Simulation summary

formula; symmetry; case; method; calculated direct gap E_g,dir [eV]
ordered AlP0.5Sb0.5; R3m; +1.6% biaxial strain in the (0001) plane, other dimensions held; DFT-HSE06; 1.010
Tl3AsS3; R3m; +1% biaxial strain in the (11-20) plane; GW (G0W0@PBE); 1.379